DFT results

compound & space group & system & functional & remark & result \\
\hline
P2Se5 & P2_1/c, monoclinic & r2SCAN+rVV10 optimized structure & B3LYP & it relaxed far from the starting structure & calculated least direct gap 2.38 eV \\
chalcopyrite MnGeP2 & - & - & SCAN & in its own antiferromagnetic order & magnetic moment 0.00 μB/atom \\
Gd3Ga5O12 garnet & - & - & vdW-DF2 & - & spin moment of Gd 6.84 μB \\
BaGd2ZnO5 & Pnma & on the r2SCAN structure & DFT-HSE06 & on the structure from r²SCAN, of the electrons alone, at long wavelengths & refractive index 2.03; birefringence 0.0220 \\